Computed values

Task: estimate the r2SCAN+rVV10 result for one triplet O2 molecule in SiO2 in non-crystalline form (at one cell's bottleneck, in a ring of 9 Si and 9 O atoms, centred 2.66 Å from the nearest atom of the undisturbed glass, closest contact O to O 2.73 Å, at the transition state) (remark: a learned potential made the glass; the search can miss sites where the gas takes an electron or reacts).
Answer: ω_harm of the guest (highest mode, fixed host) 1630 1/cm, harmonic vibrational frequency of the guest's 2nd highest mode with the glass atoms frozen 190 1/cm, ω_harm of the guest (3rd highest mode, fixed host) 140 1/cm, 4th highest harmonic frequency of the guest (host atoms fixed) 70 1/cm and 5th highest harmonic frequency of the guest (host atoms fixed) 60 1/cm